{"formula": "Hf2TlN", "sg": "P63/mmc", "xc": "DFT-r2SCAN", "formation energy from the elements [eV atom⁻¹]": -1.00}
{"formula": "V3W2Al", "sg": "P4/mmm", "xc": "DFT-HSE06", "V/N [Å³/atom]": 14.3}
{"formula": "InAl2PAs2", "sg": "I-4m2", "xc": "DFT-r2SCAN", "remark": "without LO-TO splitting", "ω_max(Γ) [cm-1]": 406}
{"formula": "HgZn3SeTe3", "sg": "Pmm2", "case": "[100]–[010] shear strain: +3.38%", "xc": "HISS+SOC", "calculated lowest direct bandgap [eV]": 1.398, "strain energy [meV atom⁻¹]": 1.615, "stress in shear [GPa]": 0.542}